{"compound": "AuCuO2", "space_group": "R-3m, No. 166", "system": "pressurized to 8 GPa", "method": "r2SCAN", "net magnetization [Bohr magnetons per atom]": 0.41}
{"compound": "CHf2N2V", "space_group": "Imm2, No. 44", "method": "rSCAN", "remark": "not the ground state; doubtful", "average DOS within approximately ±0.2 eV of the Fermi level [states/eV per atom]": 0.481}
{"compound": "NbO6RuSr2", "space_group": "P4/mmm, No. 123", "method": "PBEsol", "net magnetization [Bohr magnetons per atom]": 0.10}
{"compound": "Cd2SSe", "space_group": "R-3m", "system": "+1.6% biaxial strain in the (0001) plane, other dimensions held", "method": "PBE", "strain energy E_s [meV per atom]": 5.047, "average of the two in-plane principal stresses (tension taken as positive) [GPa]": 2.219}